First-principles data

formula	symmetry	theory	remark	maximum zone-center phonon frequency (no LO-TO splitting) [1/cm]
Fr2 I6 In1 La1	Fm-3m	r2SCAN	without LO-TO splitting	132